DFT results

PBEsol run on La7Sr (space group Immm), (100) surface plane, 5.5 Å slab finished: calculated band gap = 0.0 eV
HSE06 run on AuYCaGe (space group F-43m) finished: calculated band gap = 0.0 eV
HSEsol run on CsI2Br (space group Pnma) finished: calculated band gap = 2.8 eV
HSE06 run on Cu2Au8Mn, film, in (110) orientation,, film thickness ~8 Å, plane indexed on the ordered lattice finished: calculated band gap = 0.0 eV
r2SCAN+D3(BJ) run on Y2CuSe (space group Cmcm), (100) surface, 15.4 Å film finished: calculated band gap = 0.0 eV
HSE06 run on WUC2 (space group Pnma) finished: calculated band gap = 0.0 eV
HSE06 run on CuIrRu (space group P4/nmm), (100) surface plane, 10.7 Å slab finished: calculated band gap = 0.0 eV
PBEsol run on Sr6Si2SO (space group C2/m) finished: calculated band gap = 0.6 eV